Computed values

formula; system; functional; remark; result
HF adsorbed on α-cristobalite SiO2(101) with a mixed termination of 2.4 trimethylsiloxy and 2.4 OH nm⁻²; not dissociated, surface concentration 0.61E14 cm-2; r²SCAN+rVV10; one of several forms of this termination; "Bader net charge on the adsorbed molecule or its fragments -0.03 e; adsorption-induced vacuum level shift 0.06 eV"
Hf(MeCp)2Me(OMe) adsorbed on Mo(110), with half a layer of O in threefold hollows (2×1); not dissociated, surface concentration 0.55E14 cm-2; r²SCAN+rVV10; at best metastable, as a reacted form is lower in r2SCAN+rVV10; "Bader net charge on the adsorbed molecule or its fragments 0.29 e; adsorbate-induced work function change -1.45 eV"
OH adsorbed on the silicon-terminated (112) face of tetragonal MoSi2 already covered with 12.1 oxygen atoms per square nanometer; periodic surface cell of 1.24 square nanometres; rev-vdW-DF2; "the surface itself rearranges; the layer rearranges into a higher form than its reference, and a lower one may exist; the layer has a lower arrangement that the search missed; may include a further rebuilding of the surface"; "net adsorbate charge (Bader partitioning of the electron density) -0.79 e; change in work function due to adsorption -0.51 eV; highest harmonic vibrational frequency of the adsorbate 3753 1/cm"
MoO(NH2)Cl2 on Mo/N-terminated β-Mo2N(001); -; rev-vdW-DF2; -; "net adsorbate charge (Bader partitioning of the electron density) -1.25 e; ΔΦ (after minus before adsorption) at one adsorbate per 1.08 nm² -0.02 eV; highest harmonic vibrational frequency of the adsorbate 3433 1/cm"